Calculated properties

[transition-state theory on r²SCAN+rVV10] NH2/NH-terminated amorphous Si3N4 (4.3 NH2/nm², 4.3 NH/nm²), butanal adsorbed, 10 Pa gas pressure, 1.16 nm² cell (remark: not checked against measurements; one patch of a glass that a learned potential made; the slab has a lower form): log10 θeq of the intact molecule at 250 °C, neglecting reactions = -6.8
[transition-state theory on r²SCAN+rVV10] methylated a-SiO2 representing SiOCH, with surface densities of 2.8 nm⁻² for Si-CH3 and 1.4 nm⁻² for OH, bis(ethylcyclopentadienyl)ruthenium adsorbed on a full inhibitor layer of (tert-butyl)(dimethylamino)dimethylsilane (bound by SiMe2(tBu)(NMe2) + H* → SiC6H15* + C2H7N; 0.7 per nm²), 10 Pa gas pressure, 1.45 nm² cell (remark: not checked against measurements; one patch of a glass that a learned potential made; the slab may have a lower form; with estimated vibrations): log10 θeq of the intact molecule at 250 °C, neglecting reactions = -7.4
[transition-state theory on r²SCAN+rVV10] clean Mo(110), MoOCl4 adsorbed on a full inhibitor layer of acetic acid (bound by AcOH → C2H3O* + O* + ½ H2; 3.9 per nm²), 10 Pa gas pressure, 1.54 nm² cell (remark: not checked against measurements; with estimated vibrations): log10 θeq of the intact molecule at 400 °C, neglecting reactions = 0.0
[transition-state theory on optB88-vdW//r²SCAN+rVV10] clean Cu(111), trimethylaluminium adsorbed, 10 Pa gas pressure, 0.88 nm² cell (remark: not checked against measurements): log10 θeq of the intact molecule at 250 °C, neglecting reactions = -6.0